## orthorhombic Fe-Co-Sn compound FeCo$_{2}$Sn$_{3}$ [Cmmm, no. 65]
MACE-MPA-0 (machine-learned potential) results
enthalpy of formation: -0.07 eV per atom